First-principles data

[GGA-PBEsol] rock-salt CaO (Fm-3m), -3% biaxial strain in the (111) plane: lowest zone-centre optic mode frequency (negative when imaginary) = 302.4 cm-1
[GGA-PBEsol] HgZn3STe3 (R3m): lowest zone-centre optic mode frequency (negative when imaginary) = 21.51 cm-1
[MACE-MPA-0 (machine-learned potential)] orthorhombic Sn5S3Se2 (Immm): lowest zone-centre optic mode frequency (negative when imaginary) = -83.38 cm-1
[GGA-PBEsol] Ta5Cu (C2/m): lowest zone-centre optic mode frequency (negative when imaginary) = 98.49 cm-1
[HSE06+D3(BJ)] trigonal Sn3S5Se (P31m): lowest zone-centre optic mode frequency (negative when imaginary) = 68.07 cm-1
[PET-OMat-S+D3(BJ) (machine-learned potential)] trigonal MgGa2SnO6 (P-3m1): lowest zone-centre optic mode frequency (negative when imaginary) = -55.27 cm-1
[HSE] trigonal AlGa3P4 (P3m1), [0001], [1-100] shear strain component = +1.8%: lowest zone-centre optic mode frequency (negative when imaginary) = 67.34 cm-1
[GGA-PBEsol] PbSiTeO6 (P312): lowest zone-centre optic mode frequency (negative when imaginary) = 82.50 cm-1, orientationally averaged electronic relative permittivity εr,∞ = 4.340, long-wavelength index of refraction (isotropic average) = 2.083, double refraction (ne − no) = -0.016